magnesium niobium oxide Mg3Nb6O11 in P-3m1, (0001) surface plane; r2SCAN+rVV10; vacuum work function: 3.28 eV
scandium cobalt silicide ScCo2Si2 in I4/mmm, (103) surface plane, NM calculation; r2SCAN meta-GGA; vacuum work function: 4.47 eV
zirconium copper silicide ZrCu6Si2 in P4/mmm, (112) surface plane; r2SCAN meta-GGA; vacuum work function: 4.66 eV
intermetallic Fe3GaSn2 in P6/mmm, (10-11) surface plane; r2SCAN meta-GGA; vacuum work function: 4.50 eV
intermetallic PrEu2 in I4/mmm, (001) surface plane; r2SCAN meta-GGA; vacuum work function: 2.71 eV
LiLaBi2 in P4/nmm, (112) surface; r2SCAN+rVV10; vacuum work function: 4.10 eV
Zr2O in Pbcn, (120) surface; r2SCAN meta-GGA; vacuum work function: 3.33 eV
Hf3CS3 in P2_1/m, (001) surface plane; r2SCAN meta-GGA; vacuum work function: 4.46 eV